Formula  Symmetry  Method  Formation energy [eV atom⁻¹]
La4AsTe7  #115  r²SCAN  -1.58
CrHf15N8  #44  r²SCAN  -1.27